Hf2TiN2 (space group C2/m), (20-1) surface
functional: DFT (r2SCAN)
surface energy σ: 1.8 J/m^2